According to HSE06 on r²SCAN geometries, an O atom (neighbours Ga at 1.82 Å (which has 3 O), Ga at 1.85 Å (4 O), In at 2.35 Å (5 O); 2.39 Å from the defect) at an O vacancy holding one H (charge 0; as H on metal; the missing O was bonded to 2 In, 1 Ga and 1 Zn; nearest metals Zn at 1.9 Å, Ga at 1.9 Å, In at 2.0 Å, In at 2.4 Å and Zn at 3.2 Å) in a-InGaZnO4 (cooling rate 3 K/ps) (remark: not checked against measurements; a learned potential made the glass; it may ionize in a larger cell; this form is never the stable one in HSE06) has a contact hyperfine parameter for O-17 of -22.2 MHz, a smallest-magnitude principal component of the oxygen-17 hyperfine interaction of -11.9 MHz, a ¹⁷O hyperfine tensor eigenvalue of second-largest magnitude of -12.2 MHz and a ¹⁷O hyperfine principal value (largest in magnitude) of -42.3 MHz.